Within r2SCAN ΔSCF, the hydrogen-bismuth pair (H_i–Bi_Si) in Si (charge 0, atom: Bi with 4 Si at 2.64 to 2.90 Å, part of the defect) (remark: such values missed their lab check, which had only other elements; one k-point can split like atoms by about 0.3 eV; the frozen core may make Bi's shifts too large) is found to have a Bi 4f core-level binding energy shift relative to substitutional Bi on the Si site in charge state +1 of -0.79 eV, an initial-state contribution to the Bi 4f core-level shift relative to substitutional Bi on the Si site in charge state +1 of -0.78 eV and a core-hole screening contribution to the Bi 4f binding-energy shift with respect to substitutional Bi_Si with charge +1 of -0.01 eV.